Calculated properties

formula	symmetry	system	theory	formation energy [eV]
CoBaN	#123	neutral nitrogen vacancy defect (VN), under nitrogen-rich conditions	DFT-r2SCAN	3.72
CoAg$_{2}$GeO$_{4}$	#7	neutral oxygen vacancy defect (VO), under oxygen-rich conditions	r2SCAN+U	2.80
GaRhTa$_{6}$	#200	neutral gallium vacancy defect (VGa), under gallium-rich conditions	DFT-r2SCAN	3.89
MnMg$_{3}$O$_{4}$	#65	neutral oxygen vacancy defect (VO), under oxygen-rich conditions	r2SCAN+U	6.58
Ag$_{3}$SbSe$_{4}$	#121	neutral silver vacancy defect (VAg), under silver-rich conditions	r2SCAN+rVV10	0.58
ZnPt$_{5}$Ta	#123	neutral platinum vacancy defect (VPt), under platinum-rich conditions	DFT-PBEsol	1.62
Ti$_{6}$C$_{2}$N	#136	neutral nitrogen vacancy defect (VN), under nitrogen-rich conditions	DFT-r2SCAN	5.08
Al$_{5}$O$_{10}$As	#31	neutral oxygen vacancy defect (VO), under oxygen-rich conditions	DFT-r2SCAN	2.48
Sr23SiO24	Cm	neutral Sr vacancy, Sr-rich	DFT-r2SCAN	0.55
SrPbS2	R-3m	neutral Pb vacancy, Pb-rich	r2SCAN+rVV10	3.26
Ta$_{3}$HfCu$_{3}$O$_{12}$	#13	neutral oxygen vacancy defect (VO), under oxygen-rich conditions	DFT-r2SCAN	4.17
Zn$_{2}$As$_{2}$O$_{7}$	#43	neutral oxygen vacancy defect (VO), under oxygen-rich conditions	DFT-r2SCAN	2.08